First-principles data

## LiScTl2F6 [Fm-3m], neutral Sc vacancy, 40-atom cell, from the pure elements
r2SCAN results
formation energy: 13.24 eV

## Pt$_5$Ti, (100) film, about 10 Å thick
r2SCAN results
average DOS within approximately ±0.2 eV of the Fermi level: 0.740 states/eV per atom

## CaRu2P2 [I4/mmm], neutral C interstitial, 25-atom cell
HSE06 results
average DOS within approximately ±0.4 eV of the Fermi level: 0.258 states/eV per atom

## SnIn$_2$ZnAs$_4$ [I$\bar{4}$2m, tetragonal], Au$_\text{Zn}$ center, 1 in 4
PBEsol results
substitution energy E$_{sub}$: 0.96 eV